First-principles data

PBE run on Y2FeCo3 [P63/mmc] finished: ΔHf = -0.2 eV atom⁻¹
r2SCAN run on TaNCl [Pmmn, No. 59] finished: ΔHf = -1.4 eV atom⁻¹
r2SCAN run on intermetallic AgIn [Pnma, No. 62] finished: ΔHf = 0.0 eV atom⁻¹
r²SCAN+rVV10 run on Ca7Sb3ON [Cmcm] finished: ΔHf = -1.6 eV atom⁻¹
r2SCAN run on Cs2Cd3Pb [P63/mmc] finished: ΔHf = -0.1 eV atom⁻¹
r2SCAN run on intermetallic YPt₂Al [R3̄m, No. 166] finished: ΔHf = -1.2 eV atom⁻¹
r²SCAN+U run on potassium cobalt manganese fluoride K₂CoMnF₆ [P4/mmm, No. 123] finished: ΔHf = -2.9 eV atom⁻¹
r2SCAN run on lithium iron sulfide Li₅Fe₃S₆ [Cm, No. 8] finished: ΔHf = -1.1 eV atom⁻¹
r2SCAN run on cesium barium bromide CsBaBr₃ [Cmcm, No. 63] finished: ΔHf = -2.3 eV atom⁻¹
HSEsol run on beryllium gallium sulfide BeGa₂S₄ [I4̄, No. 82] finished: ΔHf = -0.9 eV atom⁻¹
PBE run on tantalum niobium sulfide Ta₂NbS₆ [P6₃/mcm, No. 193] finished: ΔHf = -1.1 eV atom⁻¹
PBE run on Cr₂SiO₆ [P4₂/mnm, No. 136] finished: ΔHf = -2.1 eV atom⁻¹
r2SCAN run on VTc(SO4)3 [R3] finished: ΔHf = -1.6 eV atom⁻¹
r2SCAN run on intermetallic FeNiBe₂ [I4/mmm, No. 139] finished: ΔHf = -0.2 eV atom⁻¹
r²SCAN+rVV10 run on cesium iodide Cs₂I₃ [P3̄m1, No. 164] finished: ΔHf = -1.4 eV atom⁻¹
r²SCAN+U run on iron rhodium oxide FeRhO₄ [Cmmm, No. 65] finished: ΔHf = -1.2 eV atom⁻¹